We ran r2SCAN on Sr2Pt2Sn (P-1, No. 2) and found that its density of states within about 0.4 eV of the Fermi level is 0.460 states/eV per atom.